| Formula | Space group | Method | Remark | Energy of formation [eV per atom] |
|---|---|---|---|---|
| BaMgAgGa | R3m | PET-OMAD-S (machine-learned potential) | - | -0.25 |
| Mg₄Ta₂O₉ | P3 | DFT-r2SCAN | doubtful: it includes the strain energy of another functional's geometry | -2.83 |
| BaMn₄InO₇ | F4̄3m | DFT-r2SCAN | - | -2.06 |
| Eu₃Pt₄Al₄ | Cmcm | PBE+U | - | -0.91 |
| MgPtGa | P6̄m2 | SCAN+rVV10 | - | -0.81 |
| Mn₂Ag₅Ga | P2/m | DFT-r2SCAN | - | 0.03 |
| imiterite (Ag₂HgS₂) | - | DFT-r2SCAN | - | -0.16 |
| ScSb₃S₃Te₃ | Pm | rMS-RPBEl | doubtful: it includes the strain energy of another functional's geometry | -0.47 |
| Hf₂TaTe₆ | C2/m | DFT (LDA) | doubtful: it includes the strain energy of another functional's geometry | -0.60 |
| BaBi2Sc2O7 | R32 | SCAN+rVV10 | doubtful: it includes the strain energy of another functional's geometry | -2.50 |
| Li₉Zn₂ | C2/m | r2SCAN+rVV10 | doubtful: it includes the strain energy of another functional's geometry | -0.04 |
| CrIr₂Rh | P4/mmm | PET-OMat-S (machine-learned potential) | - | -0.19 |
| SnSi₄Ge₄C | Cm | PET-OMat-S (machine-learned potential) | - | 0.21 |
| Ru₃Rh₂Co₇ | P3m1 | DFT-r2SCAN | - | 0.10 |
| HfZrSiO₆ | P3m1 | DFT-r2SCAN | - | -3.07 |
| ZnAl₄P₄S | R3m | DFT-HSE06 | - | -0.78 |
| FeTe3 | P21/m | rev-vdW-DF2 | - | 0.03 |
| Hf₃In₅ | Pmmm | DFT-r2SCAN | - | -0.22 |
| WCo₄Ir₄ | Cm | DFT-HSE06 | doubtful: it includes the strain energy of another functional's geometry | -0.08 |
| Sr2Pt4Si3 | I-4m2 | DFT (LDA) | doubtful: it includes the strain energy of another functional's geometry | -0.88 |
| Pb₂Sn₂MgS₅ | R3m | PET-OMat-S (machine-learned potential) | - | -0.64 |
| Ga2Al4N3P3 | Cm | TPSS | doubtful: it includes the strain energy of another functional's geometry | -0.65 |
| Ga6AlP3As4 | Imm2 | vdW-DF2 | - | -0.40 |
| NbAu | P4/mmm | RPA@PBEsol | doubtful: it includes the strain energy of another functional's geometry | -0.13 |